We ran DFT (PBEsol) on the Ag-Au-In compound Ag₄AuIn₃ [P2/m] and found that its mean distance between the gold site and the 12 closest atoms is 2.942 Å.